DFT results

Si3≡Si• dangling bond near the HfO2/Si(001) interface, 0.7 Å into the Si from interface 2, the lower (001) face of Si against HfO2, total charge 0, reaction: among the atoms of Si-H + HCl, a step that breaks Si-H, O-H and Hf-Cl and forms Si-Cl, Hf-Cl, Hf-H and H-H by HISS (remark: one path at one site in one model; a more direct path may be much lower; not checked against measurements) -> energy of the transition state with respect to a lone neutral passivated site and a free HCl molecule 1.51 eV
Ga dangling bond with two As and one O back-bond near the Al2O3/cation-terminated In0.5Ga0.5As(001) interface, 0.5 Å into the In0.5Ga0.5As from interface 1, the upper cation-terminated (001) face of In0.5Ga0.5As against Al2O3, total charge 0, reaction: among the atoms of Ga-H + HCl, a step that breaks Cl-H and forms In-Cl, Al-O and H-H by r2SCAN+rVV10 (remark: one path at one site in one model; a more direct path may be much lower; the H2 is bound to the site; not checked against measurements) -> energy of the transition state with respect to a lone neutral passivated site and a free HCl molecule -0.34 eV